DFT results

| Compound | Symmetry | Functional | Result |
|---|---|---|---|
| ZrZnCuIn | F-43m | LDA+SOC | density of states N(E) averaged over approximately E_F ± 0.2 eV 0.351 states/eV per atom; average Fermi velocity 4.628 10⁵ m/s |
| ZrMoN | P4/nmm | MN15-L | density of states N(E) averaged over approximately E_F ± 0.2 eV 0.393 states/eV per atom |
| KInGe | P-6m2 | DFT (PBEsol) | density of states N(E) averaged over approximately E_F ± 0.2 eV 0.107 states/eV per atom |
| ZrRhPdAg | Pmmm | TPSS | density of states N(E) averaged over approximately E_F ± 0.2 eV 0.214 states/eV per atom; average Fermi velocity 3.925 10⁵ m/s |